Task: estimate the HSE06 (partly with r2SCAN force constants) + T-matrix and Boltzmann transport result for a Sb-for-Si substitution (Sb_Si) in beta-SiC (charge +1, no free-carrier scattering, 1e20 defects/cm³) (remark: the same calculation in r2SCAN missed its lab check on dopants that give free carriers; the defect's scattering is probably a little low; may not be converged in the phonon mesh; from a small supercell, whose images affect the defect strongly).
Answer: lattice thermal conductivity at 300 K (free paths limited by boundaries to 20 nm) 31.5 W/(m K), lattice thermal conductivity at 300 K (free paths limited by boundaries to 100 nm) 69.6 W/(m K) and lattice thermal conductivity at 300 K (free paths limited by boundaries to 1000 nm) 111 W/(m K)

Q: What does HSE06 (partly with r2SCAN force constants) + T-matrix and Boltzmann transport give for a F-for-Sb substitution (F_Sb) in zinc blende GaSb (neutral, F relaxed off the site, like an interstitial beside a vacancy, 1e20 defects/cm³) (remark: the same calculation in r2SCAN missed its lab check; from a small supercell, whose images affect the defect strongly)?
A: The lattice thermal conductivity at 300 K (free paths limited by boundaries to 20 nm) is 3.04 W/(m K), the lattice thermal conductivity at 300 K (free paths limited by boundaries to 100 nm) is 5.17 W/(m K) and the lattice thermal conductivity at 300 K (free paths limited by boundaries to 1000 nm) is 8.61 W/(m K).

Q: What does HSE06 (partly with r2SCAN force constants) + T-matrix and Boltzmann transport give for an In-for-B substitution (In_B) in cubic BAs (neutral) (remark: the same calculation in r2SCAN missed its lab check; from a small supercell, whose images affect the defect strongly)?
A: The lattice thermal conductivity at 300 K (1e17 defects/cm³) is 1580 W/(m K), the lattice thermal conductivity at 300 K (1e18 defects/cm³) is 1300 W/(m K), the lattice thermal conductivity at 300 K (1e19 defects/cm³) is 550 W/(m K), the lattice thermal conductivity at 300 K (1e20 defects/cm³) is 138 W/(m K) and the lattice thermal conductivity at 300 K (1e21 defects/cm³) is 42.1 W/(m K).

Q: What does r2SCAN + T-matrix and Boltzmann transport give for a Fe-for-Hf substitution (Fe_Hf) in m-HfO2 (charge -1, 5 unpaired electrons, no free-carrier scattering, 1e20 defects/cm³, averaged over directions) (remark: this method missed its lab check on dopants that give free carriers; the defect's scattering is probably a little low; leaves out scattering by the defect's spin or reorientation; the host's anharmonic force constants fit less well than usual)?
A: The lattice thermal conductivity at 300 K (free paths limited by boundaries to 20 nm) is 5.00 W/(m K), the lattice thermal conductivity at 300 K (free paths limited by boundaries to 100 nm) is 7.55 W/(m K) and the lattice thermal conductivity at 300 K (free paths limited by boundaries to 1000 nm) is 10.3 W/(m K).

Task: estimate the HSE06 (partly with r2SCAN force constants) + T-matrix and Boltzmann transport result for a C-for-Al substitution (C_Al) in wurtzite AlN in P63mc (charge -1, C relaxed off the site, no free-carrier scattering, 1e20 defects/cm³, averaged over directions) (remark: the same calculation in r2SCAN missed its lab check on dopants that give free carriers).
Answer: lattice thermal conductivity at 300 K (with only the defect's mass change) 297 W/(m K)

Q: What does r2SCAN + T-matrix and Boltzmann transport give for a Zr-for-Mg substitution (Zr_Mg) in rock salt MgO (charge +2, no free-carrier scattering, 1e20 defects/cm³) (remark: this method missed its lab check on dopants that give free carriers; the defect's scattering is probably a little low)?
A: The lattice thermal conductivity at 300 K (free paths limited by boundaries to 20 nm) is 15.8 W/(m K), the lattice thermal conductivity at 300 K (free paths limited by boundaries to 100 nm) is 23.9 W/(m K) and the lattice thermal conductivity at 300 K (free paths limited by boundaries to 1000 nm) is 31.7 W/(m K).

Task: estimate the r2SCAN + T-matrix and Boltzmann transport result for a Fe-for-In substitution (Fe_In) in ZB InAs (neutral, 5 unpaired electrons) (remark: this method missed its lab check; leaves out scattering by the defect's spin or reorientation; the host's gap nearly or wholly closes in this functional).
Answer: lattice thermal conductivity at 300 K (1e17 defects/cm³) 24.2 W/(m K), lattice thermal conductivity at 300 K (1e18 defects/cm³) 24.1 W/(m K), lattice thermal conductivity at 300 K (1e19 defects/cm³) 23.3 W/(m K), lattice thermal conductivity at 300 K (1e20 defects/cm³) 18.8 W/(m K) and lattice thermal conductivity at 300 K (1e21 defects/cm³) 9.59 W/(m K)

Q: What does r2SCAN + T-matrix and Boltzmann transport give for a Mo-for-Al substitution (Mo_Al) in alpha-Al2O3 in R-3c (charge +3, no free-carrier scattering, averaged over directions) (remark: this method missed its lab check on dopants that give free carriers; the defect's scattering is probably a little low; may not be converged in the phonon mesh)?
A: The lattice thermal conductivity at 300 K (1e17 defects/cm³) is 39.5 W/(m K), the lattice thermal conductivity at 300 K (1e18 defects/cm³) is 39.2 W/(m K), the lattice thermal conductivity at 300 K (1e19 defects/cm³) is 36.9 W/(m K), the lattice thermal conductivity at 300 K (1e20 defects/cm³) is 26.2 W/(m K) and the lattice thermal conductivity at 300 K (1e21 defects/cm³) is 12.1 W/(m K).